crystal & case & functional & remark & saddle-point energy measured from the neutral passivated site and a gas-phase H2 molecule at infinite separation [eV] \\
\hline
near-interface As dangling bond back-bonded to one Al, one Ga and one In in Al2O3/As-terminated In0.5Ga0.5As(001) & 1.1 Å into the In0.5Ga0.5As from interface 1, the upper As-terminated (001) face of In0.5Ga0.5As against Al2O3, total charge 0, reaction: As-H + H′2 → As-H′ + HH′ & HISS & one path at one site in one model; an end point may not be fully relaxed; more than one step, with one saddle converged; not checked against measurements & 1.55 \\